Calculated properties

At the level of a mean-field microkinetic model on RPBE//rev-vdW-DF2 (worse than guessing on published processes), a thermal Mo(C6H6)2/Si2Cl6/H2 ALD process for MoSi2 on the Si-terminated (10-11) face of hexagonal MoSi2 (doses: 10 Pa for 2 s then 100 Pa for 10 s then 100 Pa for 10 s, with 5 s purges) (remark: this model missed its lab check; the model has no sink for the precursor's carbon, so any that stays limits growth; some by-products' volatility is assumed; no growth of MoSi2; that may be false, as this functional puts deposition too far uphill) shows a net Mo GPC at 100 °C of 0.00 atoms/nm², a net Si GPC at 100 °C of 0.00 atoms/nm², a net Mo GPC at 200 °C of 0.00 atoms/nm², a net Si GPC at 200 °C of 0.00 atoms/nm², a net Mo GPC at 300 °C of 0.00 atoms/nm² and a net Si GPC at 300 °C of 0.00 atoms/nm².

According to a mean-field microkinetic model on optB88-vdW//rev-vdW-DF2 (worse than guessing on published processes), thermal ALD of Mo on Mo(321) using MoO2(acac)2 followed by B2H6 (doses: 10 Pa for 2 s then 100 Pa for 10 s, with 5 s purges, acac: acetylacetonate) (remark: this model missed its lab check; every site acts as a step edge in the model; the precursor already loosens a ligand as it lands; the model has no sink for the precursor's carbon, so any that stays limits growth; saturation is unsure, as dense layers rebuild the surface; no growth of Mo, with solid B6O favoured; that may be false, as this functional puts deposition too far uphill) has a net Mo GPC at 100 °C of 0.00 atoms/nm².